[ωB97M-V/SMD//B3LYP-D4] oxidation of the Ge–Si bond in Ge(OH)3-SiH3 (a cluster model of SiGe) by aqueous H2O2 in the presence of HCl, multi-step oxidation pathway, 3 extra explicit waters, 1 mol L⁻¹ pre-associated etchant (remark: this method missed its lab check): electronic energy of the product complex relative to the separated reactants = -502.9 kJ/mol
[ωB97M-V/SMD//B3LYP-D4] the aqueous cleavage of the Si-Ge bond of Si(GeH3)(OH)2-GeH3 (a cluster model of SiGe) by HF, 4 further explicit waters, etchant at 1 mol/L, associative path (remark: this method missed its lab check): electronic energy of the product complex relative to the separated reactants = -150.7 kJ/mol
[ωB97M-V/SMD//B3LYP-D4] aqueous cleavage of the Si-Si bond of Si(OH)3-SiH2CH3 (a cluster model of carbon-doped silicon) by F⁻, 3 extra explicit H2O, [etchant] = 1 M, associative pathway (remark: this method missed its lab check): electronic energy of the product complex relative to the separated reactants = -152.6 kJ/mol
[ωB97M-V/SMD//B3LYP-D4] NH3-assisted Si-Ge hydrolysis step in aqueous etching of SiGe (modeled by the SiH(GeH3)(OH)-GeH3 cluster), 3 extra explicit H2O, [etchant] = 1 M, associative pathway (remark: this method missed its lab check): electronic energy of the product complex relative to the separated reactants = -116.3 kJ/mol